Calculated properties

According to r2SCAN+SOC, a Pd_i× center in CaLaPd5As2 [P4/mmm, No. 123] (36-atom supercell, referenced to the pure elements) (remark: doubtful: it includes the strain energy of another functional's geometry) has a formation energy of 1.55 eV.